Simulation summary

compound, symmetry, case, method, remark, p contribution to the site's PAW-sphere spin magnetisation [electrons]
ordered Hf0.5Zr0.5O2, "Pc, monoclinic", "La–H complex (La(Zr)–H(i)), polar orthorhombic phase, Hf and Zr in alternate (001) planes, charge +1, spin 1/2, about C1 symmetry, nucleus: O with 1 Zr at 2.13 Å, 2 Hf at 2.15 to 2.24 Å and 1 La at 2.46 Å, 4.68 Å from the atom with the most spin", HSE06, "a lower, rearranged state exists", 0.013
α-Al2O3, -, "Sc atom occupying an Al lattice site (ScAl), charge +1, spin 1/2, about C1 symmetry, nucleus: O with 3 Al at 1.86 to 2.01 Å, with the most spin", HSE06, -, 0.509
baddeleyite-type HfO2, -, "Sr–Ti complex (SrHf–TiHf), charge -1, spin 1/2, about C1 symmetry, nucleus: O with 1 O at 2.12 Å and 3 Hf at 2.13 to 2.20 Å, with the most spin", HSE06, this charge is never the stable one, 0.504
4H-SiC, "P63mc, hexagonal", "Be–P complex (BeSi–PC), 4H polytype, charge 0, spin 1/2, on the hexagonal site of Si and the quasi-cubic site of C, about C1 symmetry, nucleus: Be with 3 C at 1.81 to 1.85 Å and 1 P at 2.12 Å, part of the defect, 2.12 Å from the atom with the most spin", HSE06, -, 0.023
wurtzite AlN, P63mc, "Zr on Al's site next to a vacancy of N, charge +1, spin 1/2, about Cs symmetry, nucleus: N with 4 Al at 1.88 to 1.89 Å, 3.7 Å from the atom with the most spin, mean of 2 alike", HSE06, -, 0.018
zinc-blende GaAs, F-43m, "O on As's site next to Sn on Ga's site, charge +1, spin 1/2, about C3v symmetry, nucleus: O with 3 Ga at 2.02 to 2.03 Å, part of the defect, 2.97 Å from the atom with the most spin", HSE06, this charge is never the stable one, 0.055
hexagonal La2O3, "P-3m1, trigonal", "N–N complex (NO–NO), charge +3, spin 1/2, on the O site with 4 La at a mean 2.39 Å and the O site with 4 La at a mean 2.39 Å, about Ci symmetry, nucleus: N with 1 N at 1.18 Å and 4 La at 2.58 to 2.99 Å, part of the defect and with the most spin, mean of 2 alike", HSE06, -, 0.253
hafnon (HfSiO4), -, "F–Si complex (FO–SiHf), charge 0, spin 1/2, about C1 symmetry, nucleus: O with 1 Si at 1.61 Å and 1 Hf at 2.04 Å, 2.49 Å from the atom with the most spin", HSE06, -, 0.026